Computed values

titanium iron silicide Ti<sub>2</sub>Fe<sub>3</sub>Si (space group #194) by DFT-r2SCAN → density ρ 6.25 g/cm^3, signed distance to the hull of all other phases (positive above) -46 meV atom⁻¹, crystal binding energy relative to isolated atoms 5.16 eV atom⁻¹, density of states at the Fermi level 0.36 per eV per atom
calcium tin telluride CaSn<sub>3</sub>Te<sub>4</sub> (space group #123) by r2SCAN+rVV10 → density ρ 5.89 g/cm^3, signed distance to the hull of all other phases (positive above) 13 meV atom⁻¹, crystal binding energy relative to isolated atoms 3.51 eV atom⁻¹
cobalt dihydroxide (space group #12) by r2SCAN+U+rVV10 → density ρ 3.91 g/cm^3, signed distance to the hull of all other phases (positive above) -14 meV atom⁻¹; vs experiment: Co(OH)2 (β, C6 type, P-3m1): density 3.81 g/cm³
Ti3S4 (space group C2/m) by DFT-r2SCAN → density ρ 3.75 g/cm^3, signed distance to the hull of all other phases (positive above) 35 meV atom⁻¹, crystal binding energy relative to isolated atoms 5.32 eV atom⁻¹, density of states at the Fermi level 0.54 per eV per atom; vs experiment: density 3.798 g/cm³ (monoclinic superstructure of NiAs type, powder, pycnometry)
antimony selenide bromide (space group #62) by r2SCAN+rVV10 → density ρ 5.35 g/cm^3, signed distance to the hull of all other phases (positive above) -39 meV atom⁻¹, crystal binding energy relative to isolated atoms 2.80 eV atom⁻¹; vs experiment: density 5.57 g/cm³ (298 K, X-ray)
SrAg10Al2 (space group P4/nmm) by DFT-r2SCAN → density ρ 8.34 g/cm^3, signed distance to the hull of all other phases (positive above) -7 meV atom⁻¹, crystal binding energy relative to isolated atoms 3.04 eV atom⁻¹, density of states at the Fermi level 0.31 per eV per atom
In<sub>2</sub>AlAsSe<sub>3</sub> (space group #8) by r2SCAN+rVV10 → density ρ 4.84 g/cm^3, signed distance to the hull of all other phases (positive above) 52 meV atom⁻¹, crystal binding energy relative to isolated atoms 3.54 eV atom⁻¹
AgCuZnSnSe<sub>4</sub> (space group #82) by DFT-r2SCAN → density ρ 5.65 g/cm^3, signed distance to the hull of all other phases (positive above) 13 meV atom⁻¹, crystal binding energy relative to isolated atoms 3.14 eV atom⁻¹